* KAg<sub>2</sub>PSe<sub>4</sub> in I-42m, tetragonal, at the lattice parameters of KAg<sub>2</sub>PS<sub>4</sub>: DFT (r2SCAN) mean NN distance 2.383 Å, average Se-site bond length (first coordination sphere) 2.172 Å
* P<sub>2</sub>S<sub>3</sub> (diphosphorus trisulfide) in P-1, triclinic, at the lattice parameters of As<sub>2</sub>S<sub>3</sub>: rVV10 mean NN distance 2.169 Å, mean P-site bond distance (CN = 3) 2.184 Å
* CoO (cobalt(II) oxide) in P4<sub>2</sub>/mmc, tetragonal, at the lattice parameters of CrO: DFT-PBEsol mean NN distance 1.953 Å, mean Co-site bond distance (CN = 4) 1.953 Å
* MoPd<sub>4</sub> in R-3m, rhombohedral, (0001) biaxial strain, ε<sub>∥</sub> = +1.5%, ε<sub>⊥</sub> = 0: DFT (r2SCAN) mean NN distance 2.762 Å, shortest Mo–X distance (X in the first shell) 2.734 Å, distance from Mo to its farthest first-shell neighbor 2.805 Å
* Ba<sub>3</sub>Ag<sub>2</sub>Cd<sub>2</sub>As<sub>4</sub> in P-3m1, trigonal, at the lattice parameters of Ba<sub>3</sub>Au<sub>2</sub>Cd<sub>2</sub>As<sub>4</sub>: DFT-PBEsol mean NN distance 2.848 Å, mean Ag-site bond distance (CN = 3) 2.606 Å
* MgLaGe<sub>2</sub> in P4/mmm, tetragonal, at the lattice parameters of MgLaSn<sub>2</sub>: DFT (r2SCAN) mean NN distance 3.332 Å, mean Ge-site bond distance (CN = 12) 3.372 Å
* Sr<sub>3</sub>BrCl<sub>5</sub> in Amm2, orthorhombic, at the lattice parameters of Ba<sub>3</sub>BrCl<sub>5</sub>: DFT (r2SCAN) mean NN distance 3.011 Å, mean Sr-site bond distance (CN = 9) 3.302 Å
* Ag<sub>3</sub>Bi in Pmmn, orthorhombic, at the lattice parameters of Ag<sub>3</sub>Sb: DFT (r2SCAN) mean NN distance 2.894 Å, mean Bi-site bond distance (CN = 12) 3.044 Å
* MoRu2Co in P4/mmm, on the lattice of TaRu2Co: DFT (r2SCAN) mean NN distance 2.680 Å, mean Mo-site bond distance (CN = 12) 2.681 Å
* VPt<sub>2</sub>Ga in Fm-3m, cubic, at the lattice parameters of VNi<sub>2</sub>Ga: DFT-PBEsol mean NN distance 2.479 Å, mean Pt-site bond distance (CN = 8) 2.479 Å
* TiZrCu<sub>2</sub> in P4mm, tetragonal, at the lattice parameters of HfZrCu<sub>2</sub>: DFT (r2SCAN) mean NN distance 2.709 Å, mean Ti-site bond distance (CN = 5) 2.711 Å
* Y<sub>3</sub>ZnAl<sub>2</sub> in P4/mmm, tetragonal, at the lattice parameters of Sc<sub>3</sub>ZnAl<sub>2</sub>: DFT (r2SCAN) mean NN distance 2.901 Å, mean Y-site bond distance (CN = 14) 3.104 Å